DFT results

r2SCAN + SOC gives FeNi15Al4 [P4/mmm, tetragonal] a magnetic anisotropy constant of -0.081 MJ/m³ and a magnetic anisotropy energy of -0.018 meV per magnetic atom.
r2SCAN + SOC predicts that ε-FeSi has a magnetic anisotropy constant of 0.47 MJ/m³ and a magnetic anisotropy energy of 0.064 meV per magnetic atom.
r2SCAN + SOC gives V3NiIr2 [Cmmm, orthorhombic] a magnetic anisotropy constant of 0.22 MJ/m³ and a magnetic anisotropy energy of 0.053 meV per magnetic atom.
r2SCAN + SOC predicts that RaMnN2 [Cmce, orthorhombic] has a magnetic anisotropy constant of 0.13 MJ/m³ and a magnetic anisotropy energy of 0.056 meV per magnetic atom.
r2SCAN + SOC predicts that FeIr2 [I4/mmm, tetragonal] has a magnetic anisotropy constant of 4.71 MJ/m³ and a magnetic anisotropy energy of 1.2 meV per magnetic atom.
r2SCAN + SOC predicts that Cr2FeN [Cmcm] has a magnetic anisotropy constant of 0.57 MJ/m³ and a magnetic anisotropy energy of 0.051 meV per magnetic atom.
r2SCAN + SOC predicts that Cs2LiCr(CN)6 [Fm-3m] has a magnetic anisotropy constant of -0.0026 MJ/m³ and a magnetic anisotropy energy of -0.0050 meV per magnetic atom.
r2SCAN + SOC predicts that V3CrNi12 [P4/mmm, tetragonal] has a magnetic anisotropy constant of 0.015 MJ/m³ and a magnetic anisotropy energy of 0.0041 meV per magnetic atom.
r2SCAN + SOC predicts that FeCo14Ir [Amm2, orthorhombic] has a magnetic anisotropy constant of 0.97 MJ/m³, a magnetic anisotropy energy of 0.072 meV per magnetic atom, a magnetic anisotropy field of 1.3 T, a magnetic hardness parameter of 0.58 and a bound on the energy product of 713 kJ/m³.
r2SCAN + SOC predicts that Ca2Mn2As2N [I4/mmm, tetragonal] has a magnetic anisotropy constant of -0.42 MJ/m³ and a magnetic anisotropy energy of -0.17 meV per magnetic atom.
r2SCAN + SOC gives MoPt9Sn2 [P4/mmm, tetragonal] a magnetic anisotropy constant of -0.26 MJ/m³ and a magnetic anisotropy energy of -0.31 meV per magnetic atom.
r2SCAN + SOC gives MnNiAs4 [P2/m] a magnetic anisotropy constant of 0.14 MJ/m³ and a magnetic anisotropy energy of 0.088 meV per magnetic atom.